Calculations on a (100) slab of orthorhombic MoTa [Cmmm] (8.1 Å film) with DFT-PBE (remark: doubtful) yield a DOS at E_F of 1.177 states/eV per atom.
With PBE+D3(BJ), we obtain for a nanosheet of 1T-platinum diselenide (3 layers) a DOS at E_F of 0.175 states/eV per atom.